[DFT-r2SCAN] monoclinic HfO2 in P21/c, Sr on Hf's site next to interstitial H, net spin 1 μB at charge -2 and 0 μB at charge -3 (remark: one charge is never the lowest (negative U); the pair isn't bound at some charges; such energies were too low in their lab check): vertical photoluminescence energy for electron capture at charge -2 = 0.33 eV, vertical photoionisation energy for electron release from charge state -3 = 3.91 eV
[DFT-r2SCAN] the Al adatom on fcc Al(331), ideal cut (remark: not checked against measurements): jump attempt frequency along [-110] in Vineyard's harmonic transition state theory = 3.9 THz, modulus of the imaginary normal-mode frequency at the saddle-point configuration, jump along [-110] = 1.6 THz
[DFT-r2SCAN] amorphous mixed oxide of indium, gallium and zinc in the atomic proportions 2:2:1, Ga atom (bonded to 4 O; 2.51 Å from the defect) at interstitial H (charge -1; as H on metal; nearest metals Ga at 1.5 Å, Ga at 2.5 Å, In at 2.6 Å, In at 3.0 Å and In at 3.1 Å) (remark: not checked against measurements; a learned potential made the glass; usually not the lowest form at this charge; includes a lasting rearrangement of the glass; without the cell's charged background, about 0.2 eV higher per unit of positive charge; with the core hole its sign may differ): initial-state contribution to the Ga 1s binding energy shift from the average over Ga atoms in the defect-free film = 0.06 eV, ΔE_B(Ga 1s, initial state) with respect to the same site in the defect-free cell = -0.04 eV
[HSE06-D3(BJ)//r2SCAN+rVV10] otherwise clean Si(001)-2×1, reaction Br* + H* → HBr(g) (recombinative desorption) at facing atoms of two dimer rows (Si-Br and Si-H), 2.36 nm² cell (remark: r2SCAN+rVV10 missed its lab check on barriers; a spin crossing wasn't calculated; a state with two lone dangling bonds may have a lower, spin-polarized form; no saddle was found): activation energy = 2.72 eV
[binary-encounter-Bethe (BEB) theory on Hartree-Fock orbitals with an ωB97M-V threshold] gaseous Zr(vinyl)(OMe)3, name: trimethoxo(vinyl)zirconium (remark: not checked against measurements; Hartree-Fock's electronic state may differ from DFT's): 70 eV total electron ionisation (EI) cross-section = 21.5 Å², 100 eV total electron ionisation (EI) cross-section = 21.3 Å², 200 eV total electron ionisation (EI) cross-section = 17.5 Å², 500 eV total electron ionisation (EI) cross-section = 10.5 Å², 1000 eV total electron ionisation (EI) cross-section = 6.43 Å²
[harmonic transition-state theory on optB88-vdW//rev-vdW-DF2] dissociation step *CHCHCHCO → *CHCHCH + *CO on the (211) facet of Rh (remark: the same calculation in rev-vdW-DF2 missed its lab check on barriers): base-10 logarithm of the forward reaction rate constant in s⁻¹ at 200 °C = 8.4, base-10 logarithm of the forward reaction rate constant in s⁻¹ at 300 °C = 9.4, base-10 logarithm of the forward reaction rate constant in s⁻¹ at 400 °C = 10.1, common logarithm of the rate constant of the back reaction in s⁻¹ per site, at 300 °C and unit coverages = 0.8
[optB88-vdW//rev-vdW-DF2] elementary step CHCHCH* → C2H2* + CH* on NiSi(111) with mixed Ni/Si termination (remark: the same calculation in rev-vdW-DF2 missed its lab check; a much lower path may exist): forward activation barrier from the adsorbed reactant = 1.67 eV
[r2SCAN-D4//ωB97X-D3(BJ)] bond scission in a free MoF5(OH) molecule to form MoF5 and OH (remark: not checked against measurements): bond dissociation energy at 0 K = 3.17 eV
[DFT (LDA)] La/Ta co-substituted Pca2₁ HfO2 (La on 6.25% of cation sites, Ta on 6.25% of cation sites), zero stress, single Hf28La2Ta2O64 SQS, homogeneous polarization switching via Pbcm, O ions crossing the cation planes (remark: not checked against measurements): polarisation switching barrier = 148.8 meV per formula unit, energy of the polarization-reversed state with respect to the starting state, for a fixed dopant arrangement = 0.4 meV per formula unit, ½ΔP on switching, c-axis component = 67.9 μC/cm²
[r2SCAN+rVV10] clean Cu(111) surface, reaction HfCl4 → HfCl3* + Cl* at a full inhibitor layer of diethyl sulfide (bound by Et2S → C4H9S* + ½ H2; 2.7 per nm²), 1.48 nm² of surface per supercell (remark: the inhibitors move aside, over an unknown barrier): Hf–Cl distance between the reacting atoms in the transition state = 3.60 angstrom, Cl–Cu distance between the reacting atoms in the transition state = 2.77 angstrom
[rev-vdW-DF2] tungsten (110) surface with adsorbed NH2, slab area 1.14 × 10⁻¹⁴ cm² per cell: Φ at 7.0 adsorbates per nm² = 2.92 eV, q_Bader per adsorbate (average, 7.0 nm⁻²) = -0.56 e, Φ at 7.9 adsorbates per nm² = 2.74 eV, q_Bader per adsorbate (average, 7.9 nm⁻²) = -0.56 e, Φ at 8.8 adsorbates per nm² = 2.68 eV, q_Bader per adsorbate (average, 8.8 nm⁻²) = -0.56 e
[HSE06 on r2SCAN geometries] a-InGaZnO4 (low density, 5.53 g/cc), 96 O atoms, quenched structure 5, no defects (remark: such values missed their lab check; a learned potential made the glass): avg. ¹⁷O QCC magnitude (C_Q, all sites) = 3.93 MHz, mean absolute ¹⁷O C_Q of the 50 OM3 sites (M = metal) = 4.99 MHz, mean absolute ¹⁷O C_Q of the 45 OM4 sites (M = metal) = 2.69 MHz
[DFT (LDA)] SnS-type monolayer SnS, ε_zigzag = -2%, armchair axis fixed, relaxed from a polar configuration (remark: not checked against measurements): VBM energy with the top-side vacuum level set to zero = -4.595 eV, vacuum-aligned CBM (top-side vacuum reference) = -3.530 eV
[r2SCAN+rVV10 with PBEsol's Born charges and ε∞] TiO2 with a rutile-type crystal structure, (100) film strained 25% of the way to the lattice of MoO2, space group Pnnm, the ideal rutile cell's axes, single domain at 0 K and fixed strain (remark: this method missed its lab check; undoped rutile TiO2 comes out much too soft): effective out-of-plane k value over ±1 MV/cm = 179, induced out-of-plane polarisation at a field of 1 MV/cm = 15.78 μC/cm², out-of-plane W_st at 1 MV/cm = 7.37 J/cm³
[DFT-PBEsol] rutile TiO2 with 2 Ti replaced by Ga and 1 oxygen vacancy in a supercell of 8 formula units, lowest-energy config. found, (110) film strained to match RuO2, s.g. P1, ideal rutile axes a ≤ b (remark: the same calculation in PBEsol on the r2SCAN+rVV10 structure missed its lab check; for one orientation of the dopants): ε_∞ along a = 6.04, high-frequency dielectric constant along b = 6.20, ε_∞ along c = 6.94
[r2SCAN+rVV10] amorphous SiO2 with 4.1 OH/nm², reaction O-H* + WCl5 → O-WCl4* + HCl at a full inhibitor layer of bis(dimethylamino)dimethylsilane (bound by SiMe2(NMe2)2 + H* → SiC4H12N* + C2H7N; 2.1 per nm²), 1.45 nm² of surface per supercell (remark: not checked against measurements; an unconfirmed saddle; one patch of a glass that a learned potential made; the slab has a lower form): E_TS relative to the separated reactants = 0.01 eV, activation barrier from the adsorbed state = 1.12 eV, change in transition-state energy due to the inhibitor (inhibited − uninhibited, most favorable site on each) = 0.56 eV
[ωB97X-D3(BJ) (ωB97X-V for some structures)] gas-phase reaction Ru(C6H6) + Si(OH)4 → RuH(OSi(OH)3)(C6H6), second reactant: a molecular model of a silanol, in a model with no Si-H; surface modeled: silica (remark: another of the model's groups binds in the highest saddle, which may lie too low): activation entropy ΔS‡ at 298 K and 1 bar (triplet pathway, relative to isolated reactants) = -150.6 J/(mol K), ΔE_ZPE (triplet TS minus separated reactants) = -7.9 kJ/mol
[r2SCAN on HSE06 geometries] rutile germanium oxide, Al_{Ge} center, charge 0, spin 1/2, about Cs symmetry, nucleus: O with 3 Ge at 1.86 to 1.92 Å, 2.65 Å from the atom with the most spin, mean of 2 alike (remark: in a test radical the isotropic part was over 25% off the all-electron value): isotropic hyperfine interaction with the oxygen-17 nucleus = -2.83 MHz, ¹⁷O dipolar hyperfine coupling T (A∥ = a_iso + 2T) = -5.09 MHz
[rev-vdW-DF2] N(CH3)2 adlayer on the Mo/N-terminated β-Mo2N(001) surface, slab area 1.08 × 10⁻¹⁴ cm² per cell: Φ at 0.9 adsorbates per nm² = 3.82 eV, q_Bader per adsorbate (average, 0.9 nm⁻²) = -0.51 e, Φ at 1.9 adsorbates per nm² = 3.60 eV, q_Bader per adsorbate (average, 1.9 nm⁻²) = -0.51 e, Φ at 2.8 adsorbates per nm² = 3.38 eV, q_Bader per adsorbate (average, 2.8 nm⁻²) = -0.52 e
[PBEsol ΔSCF on HSE06 geometries] SiO2/Si(110) interface, Si atom (bonded to 4 O at 1.61 to 1.63 Å; 4.9 Å from the defect's centre; 5.0 Å into the amorphous SiO2 from the interface) at a Si dangling bond (backed by three O) (charge 0; spin moment 1 μB; 4.3 Å into the amorphous SiO2 from the interface) in a stack (remark: atoms' shifts narrowly missed their lab check; one small model of the interface; the mean of any spin-split line; the frozen core made Si's shifts 12% too large in test molecules): Si 2p core-level shift relative to the same atom in the defect-free structure = 0.00 eV
[r2SCAN+rVV10] polar o-Hf0.5Zr0.5O2 with 6.25% of the cations replaced by Sn, cell and ions relaxed to zero stress, single Hf15Zr15Sn2O64 SQS cell: effective coordination number of Sn = 6.5, average length of bonds to Sn = 2.115 angstrom, effective coordination number of Hf = 6.8, average length of bonds to Hf = 2.132 angstrom, effective coordination number of Zr = 6.8, average length of bonds to Zr = 2.145 angstrom
[ωB97M-V//ωB97X-D3(BJ)] the gas-phase dissociation MgI(NH2)⁺ → MgI⁺ + NH2 (remark: not checked against measurements): dissociation energy at 0 K = 2.11 eV
[transition-state theory on PBEsol with r2SCAN+rVV10's prefactor] one Ru adatom at the A step of Ir(111), the step with a square microfacet (remark: the same calculation in r2SCAN+rVV10 missed its lab check on barriers; functionals disagree on its spin; the prefactor is assumed, and may be tenfold off): rate constant k(25 °C) per path for descent of the step by the exchange mechanism = 99 s⁻¹, rate constant k(100 °C) per path for descent of the step by the exchange mechanism = 12000 s⁻¹, rate constant k(250 °C) per path for descent of the step by the exchange mechanism = 2.9e+06 s⁻¹, rate constant k(400 °C) per path for descent of the step by the exchange mechanism = 6e+07 s⁻¹
[r2SCAN+rVV10] bare monoclinic-phase ZrO2 (-111) substrate, F atom (bonded to C; one of 5 alike) of intact adsorbed hexafluoroacetylacetone (enol), at a coverage of 0.75/nm² (remark: at best metastable, as a reacted form is lower): F-C bond distance = 1.34 angstrom, vertical offset Δz from the highest non-H atom of the pre-adsorption surface = 1.8 angstrom
[r2SCAN + T-matrix and Boltzmann transport] 3C-SiC in F-43m, S on C's site, charge +2, no free-carrier scattering, 1e20 defects/cm³, 300 K, relaxation-time approximation (remark: this method missed its lab check on dopants that give free carriers; the defect's scattering is probably a little low; may not be converged in the phonon mesh): frequency below which phonons carry 50% of the heat = 3.6 THz, cutoff phonon mean free path for 50% accumulation of κ_lat = 1100 nm
[r2SCAN+rVV10] parallel bilayer of BN in Ab Ab stacking, -4% equibiaxial strain, bottom-up stacking notation, uppercase anions (remark: not checked against measurements): energy relative to Ab Bc stacking = 24.75 meV per unit cell, vertical separation between the closest atomic planes of neighboring layers = 3.530 angstrom
[DFT-r2SCAN] Ta at the Σ17 (530)[001] symmetric tilt boundary in bcc Mo, most favorable segregation site, 1 solute per 0.87 nm²: distance from the Ta solute to the nearest Mo atom = 2.71 angstrom, q_Bader of the Ta solute = 0.68 e, Voronoi volume of the Ta solute = 18.1 Å3
[transition-state theory on r2SCAN+rVV10] amorphous Al2O3 with 7.2 OH/nm², reaction O-H* + AlMe2(OiPr) → O-AlMe(OiPr)* + CH4 (AlMe2(OiPr) = isopropoxodimethylaluminium) at a full inhibitor layer of bis(dimethylamino)dimethylsilane (bound by SiMe2(NMe2)2 + H* → SiC4H12N* + C2H7N; 1.8 per nm²), at a gas pressure of 10 Pa, in a 1.11 nm² simulation cell (remark: not checked against measurements; one patch of a glass that a learned potential made; the slab has a lower form; with estimated vibrations): Arrhenius activation energy for reaction from the adsorbed state (250 °C) = 0.96 eV, log10(A / s⁻¹) for the reaction from the adsorbed state at 250 °C = 13.1, log10 of the rate constant from the adsorbed state in s⁻¹ at 250 °C = 3.8, decadic logarithm of the reverse reaction rate constant, k in s⁻¹, at 250 °C = -4.8, log10 of the reaction probability per surface collision at 250 °C = 0.0
[r2SCAN+rVV10] Hf0.5Zr0.5O2 in the tetragonal P42/nmc structure with Mg replacing 3.12% of the cations, charge-balanced by vacancies on 1.56% of the O sites, polar-phase (111) in-plane lattice, ε_∥ = -2%, this phase in its lowest-energy epitaxial orientation, single quasirandom Zr16Hf15MgO63 supercell (remark: the tetragonal cell is distorted, and is tetragonal only on average): effective coordination number of O = 3.3, average length of bonds to O = 2.134 angstrom
[r2SCAN+rVV10] (2×2)-O_hcp/Ru(0001) at θ_O = 0.25, surface Ru atom (bonded to 9 Ru, and to O of the adsorbate; 1.2 Å below the adsorbate-free surface's top heavy atom) beside intact adsorbed Si(OEt)4, at a coverage of 0.99/nm²: minimum Ru–Ru bond length = 2.58 angstrom, longest Ru–Ru bond length = 2.72 angstrom, ruthenium–oxygen bond distance to the adsorbate = 2.42 angstrom
[TASK] an O vacancy near the interface of amorphous Al2O3 on amorphous InGaZnO4, 6.6 Å into the amorphous InGaZnO4 from interface 2 (remark: one site in one model; shallow levels aren't counted; includes a wider rearrangement of the stack; a lower structure may be missing): stable defect charge at E_F − E_V = 0, with E_V that of a-InGaZnO4 = 2 e, q(E_F = E_CBM), a-InGaZnO4 = 0.00 e
[harmonic transition-state theory on rev-vdW-DF2] the reaction CHCHCHC* → CCHCHC* + H* on Si-terminated C49-TiSi2(021) (axes a < c < b) (remark: this method missed its lab check on barriers): base-10 logarithm of the forward reaction rate constant in s⁻¹ at 200 °C = 7.0, base-10 logarithm of the forward reaction rate constant in s⁻¹ at 300 °C = 8.0, base-10 logarithm of the forward reaction rate constant in s⁻¹ at 400 °C = 8.8, common logarithm of the rate constant of the back reaction in s⁻¹ per site, at 300 °C and unit coverages = 7.0